First-principles data

At the PBE level, rhombohedral tetraaluminium tricarbide (+4.5% biaxial strain parallel to (0001)) shows a strain component in the direction normal to (0001) of -1.262 %.
According to PBE+D3(BJ), ZrReS4 (No. 187) (+0.5% biaxial strain parallel to (0001)) has a strain component in the direction normal to (0001) of -0.081 %.
At the PBE level, beta-trisilicon tetranitride (-1.5% biaxial strain parallel to (0001)) shows a strain component in the direction normal to (0001) of 0.658 %.
At the PBE+D3(BJ) level, InGa3Te2Se2 (No. 156) (+2% biaxial strain parallel to (0001)) shows a strain component in the direction normal to (0001) of -1.594 %.
According to PBE+D3(BJ), BiVSe4 (P-6m2) (+1.5% biaxial strain in the (0001) plane) has a strain component in the direction normal to (0001) of -1.364 %.
At the PBEsol level, NaGdSSe (No. 160) (+3% biaxial strain parallel to (0001)) shows a strain component in the direction normal to (0001) of -2.480 %.
According to PBE, Sc2AlGaO6 (No. 146) (+3.6% biaxial strain parallel to (0001)) has a strain component in the direction normal to (0001) of -2.621 %.
At the PBE+D3(BJ) level, PbGeCS (No. 156) (-1% biaxial strain parallel to (0001)) shows a strain component in the direction normal to (0001) of 0.436 %.
At the PBE+D3(BJ) level, VHfTaSe6 (No. 156) (-1.5% biaxial strain parallel to (0001)) shows a strain component in the direction normal to (0001) of 0.871 %.
According to PBEsol, Ni3Sb (No. 194) (+0.5% biaxial strain parallel to (0001)) has a strain component in the direction normal to (0001) of -0.484 %.
According to r2SCAN, Mg2ZnO3 (No. 164) (+2.4% biaxial strain parallel to (0001)) has a strain component in the direction normal to (0001) of -1.180 %.
According to PBE+D3(BJ), NbWS2Se2 (No. 187) (+3% biaxial strain parallel to (0001)) has a strain component in the direction normal to (0001) of -0.925 %.
According to PBE, α-titanium (+1% biaxial strain parallel to (0001)) has a strain component in the direction normal to (0001) of -0.856 %.
According to PBEsol, Al2PSb (No. 160) (-2% biaxial strain parallel to (0001)) has a strain component in the direction normal to (0001) of 1.104 %.
At the LDA level, Ge9Si (No. 160) (+2.4% biaxial strain parallel to (0001)) shows a strain component in the direction normal to (0001) of -0.961 %.
At the PBE level, CaSc2Si2O8 (No. 165) (-2.4% biaxial strain parallel to (0001)) shows a strain component in the direction normal to (0001) of 2.573 %.